Computed values

When Sn<sub>Ga</sub> in a sheet of GaAlSe<sub>3</sub> (1 in 6) is calculated with PBEsol, the electron affinity is 5.4 eV.

When a (10-10)-oriented trigonal LiRhSe<sub>2</sub> surface (P-3m1) (16.3 Å film) is calculated with MS2, the electron affinity is 5.1 eV.

We ran HSE06 on a (11-20)-oriented trigonal CoSb<sub>2</sub>O<sub>6</sub> surface (P-31m) (10.4 Å film) (remark: not the ground state) and found that its electron affinity is 5.8 eV.

We ran PBEsol on a (100)-oriented orthorhombic MgCd<sub>2</sub>SSe<sub>2</sub> surface (Cmc2<sub>1</sub>) (12.6 Å film) and found that its electron affinity is 4.3 eV.

When a (010)-oriented monoclinic Hg<sub>2</sub>Zn<sub>2</sub>S<sub>3</sub>Se surface (Cm) (10.0 Å film) is calculated with HSE06, the electron affinity is 4.1 eV.

We ran HSE12+SOC on the (100) surface of Zn5Se2Te3 (Imm2) (4.2 Å film) and found that its electron affinity is 2.7 eV.

We ran HSE12s on a sheet of GeGaSbSe (remark: doubtful) and found that its electron affinity is 3.9 eV.

When a (11-20)-oriented trigonal Al<sub>2</sub>B<sub>2</sub>P<sub>3</sub>As surface (P3m1) (8.8 Å film) is calculated with PBEsol, the electron affinity is 4.3 eV.

When a slab model of the (100) surface of Fr<sub>4</sub>OCl<sub>2</sub> (about 14 Å thick (on the ordered crystal's own axes), with Cs for the outermost Fr) is calculated with optPBE-vdW, the electron affinity is 2.2 eV.

When the (11-20) surface of ilmenite NiTiO3 (R-3) (10.0 Å film) is calculated with r²SCAN+rVV10 (remark: not the ground state), the electron affinity is 5.1 eV.

We ran HISS on the (11-20) surface of LaZnPS (R-3m) (10.8 Å film) and found that its electron affinity is 2.6 eV.

When a sheet of h-BN (P63/mmc) (3 layers) is calculated with r²SCAN+rVV10, the electron affinity is 1.2 eV. Measurements on BN (cubic, F-43m) find an electron affinity of -0.3 eV.

We ran LDA on a (001)-oriented orthorhombic NaIn<sub>2</sub>I<sub>3</sub> surface (Immm) (21.5 Å film) and found that its electron affinity is 3.5 eV.

When a (110)-oriented tetragonal La<sub>2</sub>PtN<sub>2</sub> surface (I4/mmm) (10.5 Å film) is calculated with HSE06, the electron affinity is 2.7 eV.

When a two-dimensional crystal of monoclinic Hf<sub>2</sub>Zr<sub>2</sub>SnS<sub>10</sub> (C2/m) (1 layer) is calculated with TM, the electron affinity is 5.4 eV.

When a sheet of SnTeS4 is calculated with r²SCAN+rVV10, the electron affinity is 5.1 eV.